First-principles data

gallium zinc oxide (amorphous, 2 Ga per 1 Zn), Ga atom (bonded to 4 O; to 5 O without the defect; 2.42 Å from the defect) at an O vacancy (charge 0; the missing O was bonded to 2 Ga and 1 Zn; nearest metals Zn at 1.6 Å, Ga at 1.7 Å, Ga at 2.4 Å, Ga at 3.1 Å and Ga at 3.2 Å)
functional: HSE06 on r²SCAN geometries
remark: such values missed their lab check; a learned potential made the glass
C_Q(⁷¹Ga): 6.9 MHz